Calculated properties

Calculations on a neutral O vacancy (site 1 of 4) in MgZn3O4 (Pm) (32-atom cell, from the pure elements) with PBE+D3 (remark: doubtful: it includes the strain energy of another functional's geometry) yield a formation energy of 4.03 eV.

Calculations on a neutral O vacancy (next to 2 Hf and 1 Sn) in SnHfO4 (Cmmm) (24-atom cell, from the pure elements) with PBEsol (remark: doubtful) yield a formation energy of 4.83 eV.

With PBEsol, we obtain for a neutral indium vacancy (V_In) in ordered In₀.₂₅Al₀.₇₅Sb (Amm2, #38) (32-atom simulation cell, with respect to the elemental phases) a formation energy of 2.26 eV.

With PET-OMat-S (machine-learned potential), we obtain for a neutral N vacancy (next to 3 Al and 1 Sc) in ScAlN2 (P3m1) (36-atom cell, from the pure elements) a formation energy of 3.79 eV.

Calculations on neutral titanium on the silicon site (Ti_Si) (site 4 of 4) in ordered Hf₀.₅Ti₀.₅Si₂ (Amm2, #38) (30-atom simulation cell, with respect to the elemental phases) with PBE (remark: doubtful: it includes the strain energy of another functional's geometry) yield a formation energy of 1.29 eV.

Calculations on a neutral bromine vacancy (V_Br) in a sheet of HfNBr (24-atom simulation cell, with respect to the elemental phases) with PW91 (remark: doubtful: it includes the strain energy of another functional's geometry) yield a formation energy of 3.98 eV.

With rev-vdW-DF2, we obtain for a neutral lithium interstitial (Liᵢ) in α-PbO (P4/nmm, #129) (Pb-rich case, periodic cell with 32 atoms) (remark: doubtful) a formation energy of 0.21 eV.

With LAK, we obtain for a neutral nitrogen vacancy (V_N) (site 2 of 4) in Sc₄AlInN₆ (Cmmm, #65) (24-atom simulation cell, with respect to the elemental phases) (remark: doubtful: it includes the strain energy of another functional's geometry) a formation energy of 2.48 eV.

With r2SCAN+rVV10, we obtain for a neutral S vacancy (next to 2 Ge and 1 Sn) in SnSiGe2S4Se4 (Pm) (24-atom cell, from the pure elements) (remark: doubtful: it includes the strain energy of another functional's geometry) a formation energy of 1.30 eV.

With LAK, we obtain for a neutral magnesium vacancy (V_Mg) in Mg₂Sc (P6₃/mmc, #194) (Mg-rich case, periodic cell with 24 atoms) (remark: doubtful: it includes the strain energy of another functional's geometry) a formation energy of 1.38 eV.

With SevenNet-0 (machine-learned potential), we obtain for a neutral N-on-C antisite in ZrNbCN (R3m) (28-atom cell, from the pure elements) a formation energy of -1.22 eV.

With PET-OMat-S (machine-learned potential), we obtain for a neutral sulfur vacancy (V_S) (next to 3 Ta) in TaMoS₄ (P-6m2, #187) (24-atom simulation cell, with respect to the elemental phases) (remark: doubtful: it includes the strain energy of another functional's geometry) a formation energy of 2.58 eV.

With r2SCAN, we obtain for neutral tin on the sulfur site (Sn_S) in PbSnSSe (R3m, #160) (28-atom simulation cell, with respect to the elemental phases) (remark: doubtful: it includes the strain energy of another functional's geometry) a formation energy of 2.61 eV.

Calculations on a neutral Pb-on-Br antisite in Pb2F2ClBr (P4mm) (24-atom cell, from the pure elements) with SevenNet-l3i5 (machine-learned potential) yield a formation energy of 3.67 eV.

Calculations on a neutral titanium vacancy (V_Ti) in TiH (Fm-3m, #225) (H-rich case, periodic cell with 54 atoms) with rSCAN (remark: doubtful: it includes the strain energy of another functional's geometry) yield a formation energy of 0.96 eV.

With PBEsol, we obtain for a neutral S vacancy (next to 3 W) in WMoS4 (P-6m2) (24-atom cell, from the pure elements) (remark: doubtful: it includes the strain energy of another functional's geometry) a formation energy of 3.27 eV.